{"compound": "hexagonal GeSb4Te7", "space_group": "P-3m1", "system": "element: Te, face: (0 0 1)", "method": "r2SCAN+D4", "surface tellurium vacancy formation energy [eV]": 1.40}
{"compound": "paraelectric LiNbO3", "method": "r2SCAN+rVV10", "bulk modulus B [GPa]": 164, "experiment": "LiNbO3 (R3c): bulk modulus 112 GPa"}
{"compound": "ordered LaIn0.125Al0.875O3", "space_group": "Pm-3m", "method": "r2SCANh", "mass per unit volume [g/cm^3]": 6.68, "ΔE vs. competing phases [meV atom⁻¹]": 47}
{"compound": "MnNiSi2", "space_group": "P21", "method": "DFT-r2SCAN", "average vacancy-set energy [eV]": 1.13}